Simulation summary

compound; symmetry; case; method; remark; result
NiAsSe; P2₁3, No. 198; at 16 GPa; DFT-LDA; -; DOS within ~0.4 eV of EF 0.447 states/eV per atom
Hf6ZrN7; C2/m; +0.8% biaxial strain in the (001) plane; DFT (PBE); -; "DOS within ~0.4 eV of EF 0.323 states/eV per atom; E_strain 2.307 meV/atom; ⟨σ∥⟩ (tension positive) 4.016 GPa"
TiMo₂C₃; P6̄m2, No. 187; -; LDA (VWN); -; DOS within ~0.4 eV of EF 0.450 states/eV per atom
SnSi₄C; Cm, No. 8; -1.5% biaxial strain in the (010) plane; DFT (PBEsol); doubtful; DOS within ~0.4 eV of EF 0.111 states/eV per atom
In₂CO; P4/mmm, No. 123; -; DFT (PBE); -; "DOS within ~0.4 eV of EF 0.160 states/eV per atom; total energy with respect to the R3̄m-ordered phase -52.51 meV/atom"
KCo₂Zn₉; P6/mmm, No. 191; at 9 GPa; LAK; -; DOS within ~0.4 eV of EF 0.604 states/eV per atom
VW₂MoS₈; P3m1, No. 156; at 2 GPa; DFT (PBE); -; "DOS within ~0.4 eV of EF 0.159 states/eV per atom; DOS spin polarization near EF -20.64 %; maximum spin magnetic moment on a single atom 0.776 μB"
CoNi3Si8; C2/m; +2% biaxial strain in the (100) plane, other dimensions held; DFT (PBEsol); -; "DOS within ~0.4 eV of EF 0.225 states/eV per atom; E_strain 11.79 meV/atom; ⟨σ∥⟩ (tension positive) 7.127 GPa"
Ta2Mo2S7Se; P3m1; +0.75% biaxial strain in the (0001) plane; PBE+D3(BJ); -; "DOS within ~0.4 eV of EF 0.326 states/eV per atom; E_strain 1.503 meV/atom; ⟨σ∥⟩ (tension positive) 1.928 GPa"
As8Te9; R-3m; -1% biaxial strain in the (0001) plane; PBE+D3(BJ); -; "DOS within ~0.4 eV of EF 0.186 states/eV per atom; E_strain 1.569 meV/atom; ⟨σ∥⟩ (tension positive) -0.963 GPa"
ordered Ta₀.₂₅Nb₀.₇₅SSe; P3m1, No. 156; -; DFT (PBE); doubtful; DOS within ~0.4 eV of EF 0.686 states/eV per atom
ordered PtS₀.₅Se₁.₅; P1, No. 1; -; r2SCAN+rVV10; -; DOS within ~0.4 eV of EF 0.177 states/eV per atom
MnFe₂Co₄Ni₅; Pmmm, No. 47; -; r2SCAN+rVV10; -; "DOS within ~0.4 eV of EF 0.681 states/eV per atom; DOS spin polarization near EF -54.71 %; maximum spin magnetic moment on a single atom 3.384 μB"
Ti₂MoAlC₂; P6₃mc, No. 186; at 5 GPa; DFT (PBE); -; DOS within ~0.4 eV of EF 0.348 states/eV per atom
Nb₂TiWO₈; Cm, No. 8; at 6 GPa; DFT (PBEsol); -; DOS within ~0.4 eV of EF 0.286 states/eV per atom
TiVW2N2; C2221; -2% biaxial strain in the (001) plane; r2SCAN meta-GGA; -; "DOS within ~0.4 eV of EF 0.391 states/eV per atom; E_strain 17.50 meV/atom; ⟨σ∥⟩ (tension positive) -12.27 GPa"